Calculated properties

* HfTi3Se8 (C2/m): DFT (r2SCAN) mean distance from the Se site to its 3 nearest neighbours 2.576 Å
* MnPtSe4 (C2/m): r2SCAN+rVV10 mean distance from the Se site to its 3 nearest neighbours 2.511 Å
* TiAsSe4 (P2/m): r2SCAN+D3(BJ) mean distance from the Se site to its 3 nearest neighbours 2.577 Å
* TaSe2 (P21/c): DFT (r2SCAN) mean distance from the Se site to its 3 nearest neighbours 2.597 Å
* Ni4Mo3WSe16 (C2): DFT (r2SCAN) mean distance from the Se site to its 3 nearest neighbours 2.474 Å
* VTaSe4 (P2/c): DFT (PBEsol) mean distance from the Se site to its 3 nearest neighbours 2.509 Å
* AuSe (C2/c): DFT (r2SCAN) mean distance from the Se site to its 3 nearest neighbours 2.560 Å
* NbSn2PtSe8 (P2/m): r2SCAN+D3(BJ) mean distance from the Se site to its 3 nearest neighbours 2.643 Å
* Sn8TeSe7 (Cm): r2SCAN+rVV10 mean distance from the Se site to its 3 nearest neighbours 2.774 Å